{"formula": "tetragonal HgCuAgGeSe₄", "sg": "I4̄", "case": "(100) plane strained biaxially by -1%", "xc": "r2SCAN meta-GGA", "lowest optical phonon at the zone centre (negative if imaginary) [cm⁻¹]": 22.02}
{"formula": "tetragonal Sc₂PdCu₂ intermetallic", "sg": "I4/mmm", "xc": "r2SCAN meta-GGA", "lowest optical phonon at the zone centre (negative if imaginary) [cm⁻¹]": 112.4}